Ni3Si (Pm-3m, No. 221), interstitial iodine diffusion, at rest I takes a site of Si and pushes that atom out
functional: r2SCAN+rVV10 on rescaled r2SCAN geometries
remark: not checked against measurements; the lowest interstitial has a host atom off its site, which may take a high barrier to reach; the whole cell distorts with the interstitial, so it may depend much on the cell's size; the small cell strains the interstitial, raising its energy; the small cell strains the saddle, raising its energy; a lower path may have been missed; reaching this path from the most stable site may cost more
migration barrier for 3D diffusion without ZPE correction: 2.13 eV
3D diffusion barrier with r2SCAN zero-point correction: 2.12 eV

Ta2C (P-3m1), N migration by the interstitial mechanism
functional: RPBE on rescaled r2SCAN geometries
remark: not checked against measurements
migration barrier for 3D diffusion without ZPE correction: 3.62 eV
3D diffusion barrier with r2SCAN zero-point correction: 3.60 eV

ZrSi2 (Cmcm, No. 63), interstitial phosphorus diffusion, at rest P takes a site of Si and pushes that atom out
functional: r2SCAN+rVV10 on rescaled r2SCAN geometries
remark: not checked against measurements; a lower path may have been missed
migration barrier for 3D diffusion without ZPE correction: 2.72 eV
3D diffusion barrier with r2SCAN zero-point correction: 2.73 eV

MoN (Pnma, No. 62), interstitial oxygen diffusion, at rest O takes a site of N and pushes that atom out
functional: r2SCAN+rVV10 on rescaled r2SCAN geometries
remark: not checked against measurements; the lowest interstitial has a host atom off its site, which may take a high barrier to reach; in the undisturbed crystal it would dissolve less, bind to vacancies much more strongly and perhaps move faster; the small cell strains the saddle, raising its energy; one hop wasn't confirmed by a DFT saddle, so a barrier may be higher; a lower path may have been missed; reaching this path from the most stable site may cost more
migration barrier for 3D diffusion without ZPE correction: 3.17 eV
3D diffusion barrier with r2SCAN zero-point correction: 3.20 eV

NiSi (Pnma, No. 62), interstitial boron diffusion
functional: r2SCAN
remark: not checked against measurements; the barrier for three-dimensional diffusion is at rougher settings; one hop wasn't confirmed by a DFT saddle, so a barrier may be higher
migration barrier for 3D diffusion without ZPE correction: 1.09 eV
activation barrier for 3D migration including zero-point vibrational energy: 1.07 eV

Mo3Si (Pm-3n, No. 223), interstitial helium diffusion
functional: r2SCAN+rVV10 on rescaled r2SCAN geometries
remark: not checked against measurements
migration barrier for 3D diffusion without ZPE correction: 0.27 eV
3D diffusion barrier with r2SCAN zero-point correction: 0.25 eV

Ag (Fm-3m), N migration by the interstitial mechanism
functional: PBEsol on rescaled r2SCAN geometries
remark: the same calculation in r2SCAN missed its lab check on diffusivities
migration barrier for 3D diffusion without ZPE correction: 0.62 eV
3D diffusion barrier with r2SCAN zero-point correction: 0.62 eV

HfN (Fm-3m), Cl migration by the interstitial mechanism, at rest Cl takes a site of N and pushes that atom out
functional: r2SCAN
remark: not checked against measurements; the small cell strains the interstitial, raising its energy; the small cell strains the saddle, raising its energy
migration barrier for 3D diffusion without ZPE correction: 2.02 eV
activation barrier for 3D migration including zero-point vibrational energy: 2.02 eV

RuO2 (P42/mnm, No. 136), interstitial fluorine diffusion
functional: r2SCAN
remark: not checked against measurements; run without spin, though r2SCAN would give the crystal moments; an unconverged hop may be higher; a lower path may have been missed
migration barrier for 3D diffusion without ZPE correction: 0.78 eV
activation barrier for 3D migration including zero-point vibrational energy: 0.77 eV

ScAl (Pm-3m, No. 221), interstitial argon diffusion
functional: r2SCAN
remark: not checked against measurements; the whole cell distorts at a saddle, so it may depend much on the cell's size
migration barrier for 3D diffusion without ZPE correction: 0.72 eV
activation barrier for 3D migration including zero-point vibrational energy: 0.71 eV

Ti2N (P42/mnm, No. 136), interstitial boron diffusion
functional: RPBE on rescaled r2SCAN geometries
remark: not checked against measurements
migration barrier for 3D diffusion without ZPE correction: 2.48 eV
3D diffusion barrier with r2SCAN zero-point correction: 2.46 eV

ZrC (Fm-3m), O migration by the interstitial mechanism, at rest O takes a site of C and pushes that atom out
functional: r2SCAN
remark: not checked against measurements; reaching this path from the most stable site may cost more
migration barrier for 3D diffusion without ZPE correction: 2.30 eV
activation barrier for 3D migration including zero-point vibrational energy: 2.33 eV

CoSi (P213, No. 198), interstitial sulfur diffusion
functional: r2SCAN
remark: not checked against measurements; the small cell strains the interstitial, raising its energy; the small cell strains the saddle, raising its energy
migration barrier for 3D diffusion without ZPE correction: 0.43 eV
activation barrier for 3D migration including zero-point vibrational energy: 0.40 eV

Pt (Fm-3m, No. 225), interstitial argon diffusion, at rest Ar takes a site of Pt and pushes that atom out
functional: r2SCAN
remark: not checked against measurements; run without spin, though r2SCAN would give the crystal moments; the small cell strains the interstitial, raising its energy; the small cell strains the saddle, raising its energy; the barrier differs much at the rougher settings that chose the path; reaching this path from the most stable site may cost more
migration barrier for 3D diffusion without ZPE correction: 0.85 eV
activation barrier for 3D migration including zero-point vibrational energy: 0.84 eV

TaB2 (P6/mmm, No. 191), interstitial carbon diffusion
functional: r2SCAN+rVV10 on rescaled r2SCAN geometries
remark: not checked against measurements; the real crystal is probably full of vacancies, unlike this ideal one
migration barrier for 3D diffusion without ZPE correction: 0.85 eV
3D diffusion barrier with r2SCAN zero-point correction: 0.81 eV

Mo3Al (Pm-3n, No. 223), interstitial carbon diffusion
functional: r2SCAN+rVV10 on rescaled r2SCAN geometries
remark: not checked against measurements
migration barrier for 3D diffusion without ZPE correction: 0.64 eV
3D diffusion barrier with r2SCAN zero-point correction: 0.60 eV